amorphous Ga-Zn oxide (Ga:Zn = 1:1), Ga atom (bonded to 4 O; 3.41 Å from the defect) at an O vacancy holding two H (charge 0; as two H on metals; the missing O was bonded to 2 Ga and 2 Zn; nearest metals Ga at 1.9 Å, Zn at 2.3 Å, Zn at 2.7 Å, Zn at 3.0 Å and Ga at 3.0 Å) by DFT-r2SCAN (remark: not checked against measurements; a learned potential made the glass; with the core hole its sign may differ) => initial-state ΔBE(Ga 1s) vs. the Ga mean in the defect-free film 0.13 eV, initial-state ΔBE(Ga 1s) vs. the same atom without the defect 0.34 eV
diamond cubic Si (Fd-3m), In on Si's site next to interstitial Fe, charge +1, spin 2, about Cs symmetry, nucleus: Si with 4 Si at 2.36 to 2.41 Å and 1 Fe at 2.83 Å, 2.83 Å from the atom with the most spin by DFT-HSE06 (remark: the isotropic part lacks core polarization) => isotropic hyperfine constant a(²⁹Si) -5.72 MHz, axial component b of the ²⁹Si hyperfine tensor (A∥ = a + 2b) 0.59 MHz
M-phase (P21/c) ZrO2 (010) film with 6 layers of metal ions and vacuum on both sides, with 2 adsorbed HCl per face in a 27 Å² surface unit cell by HSE06 on r2SCAN+rVV10 geometries (remark: not checked against measurements) => specific surface energy (mean of both faces, relative to the crystal and free HCl at 0 K) -0.06 J/m^2, ΔE vs. bulk m-phase (P21/c) and free HCl at 0 K -17.3 meV per cation, average adsorption energy E_ads per HCl molecule, referenced to the clean slab (negative if favourable) -1.136 eV
a-InGaZnO4 model prepared by cooling at 3 K/ps, O atom (bonded to 1 Ga and 2 Zn; 2.85 Å from the defect) at an O vacancy (charge +2; the missing O was bonded to 3 In; nearest metals In at 2.2 Å, In at 2.3 Å, In at 2.4 Å, Zn at 2.8 Å and Ga at 3.4 Å) by HSE06 on r2SCAN geometries (remark: such values missed their lab check; a learned potential made the glass; includes a lasting rearrangement of the glass) => ¹⁷O NMR quadrupolar coupling parameter C_Q 4.40 MHz